First-principles data

formula  symmetry  system  theory  remark  result
monoclinic Al-Mo compound Al8Mo3  C2/m, #12  Al-rich by 0.2 at.%, β = 101°  r2SCAN + dilute-defect thermodynamics  this method missed its lab check on diffusion in compounds; a lower path may exist; uses lower magnetic states in which it wasn't relaxed  apparent activation energy for a-axis diffusion by the Mo vacancy mechanism at 300 °C, vacancy formation plus migration 4.86 eV; Q_eff ∥ a (300 °C, Al antisite-vacancy pair, formation + migration) 5.66 eV; total effective activation energy along a for diffusion by vacancy pairs (divacancies) at 300 °C, formation plus migration 5.94 eV
Mo3Si  Pm-3n  0.2 at.% excess Mo  r2SCAN + dilute-defect thermodynamics  this method missed its lab check on diffusion in compounds  Q_eff (E_f + Em) for diffusion via Mo vacancies at 300 °C 3.92 eV; Q_eff (E_f + Em) for diffusion via Si vacancies at 300 °C 6.20 eV; apparent diffusion activation energy at 300 °C, Mo antisite–vacancy complex mechanism, formation plus migration 5.59 eV; apparent diffusion activation energy at 300 °C, Si antisite–vacancy complex mechanism, formation plus migration 7.84 eV; effective activation energy for divacancy-mediated diffusion at 300 °C (formation + migration) 6.16 eV; effective activation energy for diffusion via the Mo interstitial at 300 °C (formation + migration) 7.99 eV
tetragonal pentamolybdenum trisilicide  I4/mcm, #140  0.2 at.% Si-rich  PBEsol + dilute-defect thermodynamics  the same calculation in r2SCAN missed its lab check on diffusion in compounds; a lower path may exist  Q_eff for basal-plane diffusion via Mo vacancies at 300 °C, E_f + Em 5.21 eV; Q_eff for basal-plane diffusion via Si vacancies at 300 °C, E_f + Em 8.27 eV; total effective activation energy Q for diffusion perpendicular to the c axis by the Mo antisite/vacancy defect pair at 300 °C, sum of formation and migration terms 9.29 eV; total effective activation energy Q for diffusion perpendicular to the c axis by the Si antisite/vacancy defect pair at 300 °C, sum of formation and migration terms 4.85 eV; in-plane (⟂ c) effective diffusion activation energy at 300 °C, divacancy mechanism, including formation and migration terms 6.00 eV